DFT results

Within optB88-vdW//rev-vdW-DF2, the elementary step Ti(C$_{2}$H$_{4}$)Cl$_{3}$* → TiCl$_{3}$* + C$_{2}$H$_{4}$* on Al-terminated γ-phase TiAl(110) (remark: the same calculation in rev-vdW-DF2 missed its lab check; the top lies below the separated reactants or products) is found to have an activation barrier relative to the adsorbed reactant of 0.59 eV. a pair of neutral Ru and Pb atoms in vacuum (vs. E$_{cm}$, classical scattering on the repulsive part of V(r), lowest state found) was studied in scalar-relativistic CCSD(T) (remark: not checked against measurements; a point of its curve is missing; less sure, as one determinant describes the pair poorly), where its momentum transfer cross-section σ$_{mt}$ at a collision energy of 100 eV equals 5.69 Å², its momentum transfer cross-section σ$_{mt}$ at a collision energy of 300 eV equals 3.71 Å², its momentum transfer cross-section σ$_{mt}$ at a collision energy of 1000 eV equals 2.12 Å² and its momentum transfer cross-section σ$_{mt}$ at a collision energy of 3000 eV equals 1.19 Å². the second intermediate in the aqueous cleavage of the Si-O bond of Si(OSiH3)3-OH (a cluster model of SiO2) by NH2OH (by its O) (3 further explicit waters, etchant at 1 mol/L, associative path; at this point: adduct) was studied in B3LYP-D4/C-PCM, where its r(Si–O_leaving) equals 1.888 angstrom. Pentakis(dimethylamido)tantalum adsorbed on clean W(110) surface (at a gas pressure of 10 Pa, in a 1.13 nm² simulation cell) was studied in transition-state theory on optB88-vdW//r²SCAN+rVV10 (remark: not checked against measurements; the adsorbed molecule has a nearly broken bond), where its log10 of the fractional coverage of physisorbed or chemisorbed intact molecules in equilibrium with the gas at 250 °C, not counting reactions equals -0.1. Within PBEsol + Boltzmann transport with a constant mean free path, Ir (r²SCAN geometry) (remark: the same calculation in r2SCAN missed its lab check; the mean Hall coefficient's sign depends on the scattering that is assumed) is found to have a weak-field ordinary Hall coefficient at 295 K of -0.107 ×10⁻¹⁰ m³/C. Within transition-state theory on ωB97M-V//r²SCAN+rVV10, the reaction [C2H3O2]* + Mo(MeCp)(CO)2(NO) → [C2H3O2]Mo(MeCp)(CO)(NO)* + CO (Mo(MeCp)(CO)2(NO) = dicarbonyl(methylcyclopentadienyl)(nitrosyl)molybdenum) at a full inhibitor layer of acetic acid (bound by AcOH + OH* → C2H3O2* + H2O; 5.4 per nm²), less one molecule per cell, on amorphous Al2O3 with 7.2 OH per nm² (1.11 nm² cell, gas at 10 Pa) (remark: not checked against measurements; an unconfirmed saddle; one patch of a glass that a learned potential made; the reference layer relaxed to a lower form; the slab has a lower form; with estimated vibrations) is found to have a lg(r$_{net}$ / s⁻¹) per site, competing pathways excluded, T = 150 °C of -12.4, a lg(r$_{net}$ / s⁻¹) per site, competing pathways excluded, T = 250 °C of -10.2 and a lg(r$_{net}$ / s⁻¹) per site, competing pathways excluded, T = 350 °C of -8.7. Within r²SCAN molecular dynamics, one impact of a neutral 15 eV Ar atom on p(2×2)-reconstructed clean Si(100) with buckled dimers (θ = 0° from the surface normal, impact parameter b = 1.79 Å (Si, top layer) and 0.84 Å (Si, depth 1.4 Å), T$_{slab}$ = 0 K, depth = 0 at the topmost host atom, negative above) (remark: one trajectory, not a mean) is found to have a distance from the projectile to the nearest atom at 1.3 fs of 3.79 angstrom, a distance from the projectile to the nearest atom at 8.9 fs of 3.23 angstrom, a distance from the projectile to the nearest atom at 16.6 fs of 2.73 angstrom, a distance from the projectile to the nearest atom at 24.5 fs of 2.34 angstrom, a distance from the projectile to the nearest atom at 33 fs of 2.18 angstrom and a distance from the projectile to the nearest atom at 42.6 fs of 2.00 angstrom. Within ωB97M-V//ωB97X-D3(BJ), gaseous Nb(OMe)⁻ (anion of: methoxoniobium) is found to have a 2S+1 (ground state) of 4. Within scalar-relativistic ωB97M-V, a pair of neutral As and Mo atoms in vacuum (lowest-energy state found, with respect to the isolated atoms) (remark: not checked against measurements) is found to have a pair interaction energy at an interatomic distance of 0.7 Å of 644.7 eV, a pair interaction energy at an interatomic distance of 0.8 Å of 392.8 eV, a pair interaction energy at an interatomic distance of 0.9 Å of 249.2 eV, a pair interaction energy at an interatomic distance of 1 Å of 160.6 eV, a pair interaction energy at an interatomic distance of 1.1 Å of 104.0 eV and a pair interaction energy at an interatomic distance of 1.2 Å of 67.64 eV. an excess Cu atom dissolved in methylated organosilicate (SiCOH), one –CH3 per Si (q = +1, E$_{F}$ = E$_{g}$/2 above the VBM, average of the lowest-energy sites of all cells) was studied in r²SCAN+rVV10 on r²SCAN geometries (remark: not checked against measurements; the glass is a bond-switching model), where its solution energy with bulk copper as the reference state equals 2.30 eV and its E$_{sol}$ vs. isolated Cu atom equals -1.84 eV. Within optB88-vdW//r²SCAN+rVV10, the reaction [C6H6N]* + Mo(NMe2)4 → NMe2* + [C6H6N]Mo(NMe2)3 (Mo(NMe2)4 = tetrakis(dimethylamido)molybdenum) at a full inhibitor layer of aniline (bound by aniline → C6H6N* + ½ H2; 4.5 per nm²) on pristine (100) surface of TiN (1.78 nm² periodic slab model) (remark: not checked against measurements; from a constrained structure, not a true saddle; its electronic state is in doubt) is found to have a reaction barrier from the adsorbed state of 4.53 eV. an adlayer of TaCp on Al-terminated Al3Ta(110) (periodic surface cell of 1.4 square nanometres) was studied in rev-vdW-DF2 (remark: not checked against measurements; a forced packing, past saturation), where its average formation energy per adsorbate with respect to solid Ta, CH$_{4}$ gas and H$_{2}$ gas, 5.0 adsorbates/nm² equals 6.02 eV.